First-principles data

r2SCAN + transition-state theory with a kT/h prefactor gives a Si dangling bond backed by two Si and one Ge near the interface of the HfO₂/SiO₂ stack on Si₀.₇₅Ge₀.₂₅(001) strained to Si (0.4 Å into the Si0.75Ge0.25 from interface 1, the upper (001) face of Si0.75Ge0.25 against SiO2, total charge 0, reaction: Si-H → bare Si + H in a nearby bond) (remark: one path at one site in one model; the products have a lower arrangement; the same calculation in HSE06 missed its lab check) a log10 of the ZPE-corrected reverse rate constant in s⁻¹ at 125 °C of 6.1 and a log10 of the ZPE-corrected reverse rate constant in s⁻¹ at 400 °C of 9.1.
r2SCAN + transition-state theory with a kT/h prefactor gives V_O near the a-HfO₂/a-InGaZn₄O₇ interface (2.7 Å into the amorphous InGaZn4O7 from interface 1, total charge +1, reaction: H in the O vacancy → the vacancy + H on a nearby anion) (remark: one path at one site in one model; not checked against measurements) a log10 of the ZPE-corrected reverse rate constant in s⁻¹ at 125 °C of 3.3 and a log10 of the ZPE-corrected reverse rate constant in s⁻¹ at 400 °C of 7.5.
HISS + transition-state theory with a kT/h prefactor gives near-interface oxygen vacancy in a-SiO₂/a-InGaZnO₄, structural model 2 (1.8 Å into the amorphous SiO2 from interface 1, total charge 0, reaction: Si-Si + a free H atom → Si• + H-Si, or a bridge of H) (remark: one path at one site in one model; may include a change elsewhere in the stack; not checked against measurements) a log10 of the ZPE-corrected reverse rate constant in s⁻¹ at 125 °C of -18.9 and a log10 of the ZPE-corrected reverse rate constant in s⁻¹ at 400 °C of -5.7.
r2SCAN+rVV10 + transition-state theory with a kT/h prefactor predicts that regular Hf–O bond near the interface between amorphous InGa₃Zn₂O₈ and amorphous HfO₂ on top of it (3.0 Å into the amorphous HfO2 from interface 1, total charge 0, reaction: Hf-O + H2O → Hf-OH + H-O) (remark: one path at one site in one model; a route with other bond changes is lower; may include a change elsewhere in the stack; the products have a lower arrangement; not checked against measurements) has a log10 of the ZPE-corrected reverse rate constant in s⁻¹ at 125 °C of 2.7 and a log10 of the ZPE-corrected reverse rate constant in s⁻¹ at 400 °C of 7.1.